CoP3 in Im-3 was studied in r2SCAN meta-GGA, where its lightness in the CIE L*a*b* color space equals 74, its CIELAB a* (+ red, − green) equals 0.00, its b* value equals -3 and its C* equals 3. SrY3Al8 in R3m was studied in r2SCAN meta-GGA, where its lightness in the CIE L*a*b* color space equals 83, its CIELAB a* (+ red, − green) equals -3, its b* value equals 5 and its C* equals 6. La$_{2}$NiCu$_{3}$Sb$_{4}$ (lanthanum nickel copper antimonide) in P$\bar{4}$m2, no. 115 was studied in r2SCAN meta-GGA, where its lightness in the CIE L*a*b* color space equals 79, its CIELAB a* (+ red, − green) equals -1, its b* value equals 8 and its C* equals 8. PtSbP in P2$_{1}$/c, no. 14 was studied in r2SCAN meta-GGA, where its lightness in the CIE L*a*b* color space equals 78, its CIELAB a* (+ red, − green) equals 0.00, its b* value equals -1 and its C* equals 1. GdCoSi$_{3}$ (gadolinium cobalt silicide) in I4mm, no. 107 was studied in r2SCAN meta-GGA, where its lightness in the CIE L*a*b* color space equals 79, its CIELAB a* (+ red, − green) equals -1, its b* value equals 1 and its C* equals 1. AuSe$_{3}$ (gold selenide) in Pnma, no. 62 was studied in r2SCAN+rVV10, where its lightness in the CIE L*a*b* color space equals 65, its CIELAB a* (+ red, − green) equals 4, its b* value equals -2 and its C* equals 4. intermetallic SrPt$_{4}$Sn in F$\bar{4}$3m, no. 216 was studied in r2SCAN meta-GGA, where its lightness in the CIE L*a*b* color space equals 83, its CIELAB a* (+ red, − green) equals -5, its b* value equals 3 and its C* equals 5. Within r2SCAN meta-GGA, PaCo2Ir in P4/mmm is found to have a lightness in the CIE L*a*b* color space of 78, a CIELAB a* (+ red, − green) of -2, a b* value of 0.00 and a C* of 2. Within r2SCAN meta-GGA, intermetallic TiNbPd in P$\bar{3}$m1, no. 164 is found to have a lightness in the CIE L*a*b* color space of 85, a CIELAB a* (+ red, − green) of 0.00, a b* value of 4 and a C* of 4. Within r2SCAN meta-GGA, intermetallic Pt$_{2}$FeGa in P4/mmm, no. 123 is found to have a lightness in the CIE L*a*b* color space of 80, a CIELAB a* (+ red, − green) of 0.00, a b* value of 1 and a C* of 1. intermetallic Ca$_{2}$Ir$_{2}$ZnAl in Ibam, no. 72 was studied in r2SCAN meta-GGA, where its lightness in the CIE L*a*b* color space equals 81, its CIELAB a* (+ red, − green) equals 2, its b* value equals 3 and its C* equals 4. intermetallic La$_{2}$Ni$_{3}$PtSn$_{4}$ in P$\bar{4}$m2, no. 115 was studied in r2SCAN meta-GGA, where its lightness in the CIE L*a*b* color space equals 73, its CIELAB a* (+ red, − green) equals 4, its b* value equals 6 and its C* equals 8.